crystal; symmetry; case; functional; result
Ni3RuSi4; Pm; (111) surface, no spin; r2SCAN meta-GGA; surface energy σ 1.97 J/m²
SmBi3O6; Pa-3; -; r2SCAN meta-GGA; enthalpy of formation -1.84 eV per atom
MgZn3O4; Pm-3m; -; r2SCAN meta-GGA; incompressibility 186 GPa
Sc2Pd; Fd-3m; -; r²SCAN+rVV10; enthalpy of formation -0.66 eV per atom
Cs3VSe4; I-43m; -; r2SCAN meta-GGA; "energy of the next band above the CBM at the same k-point, relative to the CBM 0.00 eV; minimum energy spacing between the highest and second-highest valence bands near the band edge 0.00 eV; minimum eigenvalue of the hole effective-mass tensor 2.30 m_0; hole effective mass in the heaviest direction 2.30 m_0; abs(E_v↑ − E_v↓) 0.00 eV; vertical energy spacing from the valence band edge to the next band below 0.00 eV"
AgCdGaTe3; Cm; -; r2SCAN meta-GGA; average volume per atom 32.3 Å^3/atom
Zn3BeS4; I-42m; -; the study of doping limits (r²SCAN, against HSE06's band edges); "depth of the n-type pinning level below the bottom of the conduction band 0.71 eV; p-type dopability limit above the valence band edge -0.20 eV; min(n-type doping limit below CBM, p-type doping limit above VBM) -0.20 eV"
GdCuZn2; Cmcm; -; r²SCAN+rVV10; magnetic moment 1.89 μB/atom